Formula  System  Method  Remark  Result
amorphous In-Ga-Zn oxide (In:Ga:Zn = 1:3:6)  Zn atom (bonded to 3 O; to 4 O without the defect; 1.88 Å from the defect) at an O vacancy (charge 0; the missing O was bonded to 4 Zn; nearest metals Zn at 1.6 Å, Zn at 1.8 Å, Zn at 1.9 Å, Zn at 2.6 Å and Ga at 3.5 Å)  LAK on r2SCAN geometries  such values missed their lab check; a learned potential made the glass  nuclear quadrupole coupling constant C_Q of ⁶⁷Zn -12.9 MHz
non-crystalline In-Zn oxide of metal composition In:Zn = 5:1  Zn atom (with a share of the trapped electrons; neighbours O at 1.94, 1.96 and 2.06 Å; nearest metal In at 2.65 Å; 4.12 Å from the defect) at interstitial H (charge -1; as a hydroxyl; nearest metals In at 2.5 Å, In at 2.6 Å, In at 2.6 Å, In at 2.8 Å and In at 2.9 Å)  LAK on r2SCAN geometries  such values missed their lab check; a learned potential made the glass; it may ionize in a larger cell; metals trap two of the electrons, and in HSE06 such forms are almost never as stable as charge +1  nuclear quadrupole coupling constant C_Q of ⁶⁷Zn -17.5 MHz; η (EFG) 0.23